Computed values

- 4H-SiC(1-100) with an overlayer of SiO$_{2}$, Si atom (bonded to 3 C at 1.87 to 1.99 Å; 1.9 Å from the defect's centre; 1.8 Å into the 4H-SiC from the interface) at a C vacancy (charge 0; 3.7 Å into the 4H-SiC from the interface) in a stack: HSE06 ΔSCF (remark: atoms' shifts narrowly missed their lab check; one small model of the interface; the frozen core made Si's shifts 12% too large in test molecules) core-level Si 2p binding-energy shift (relative to the mean line inside the 4H-SiC without the defect) -0.50 eV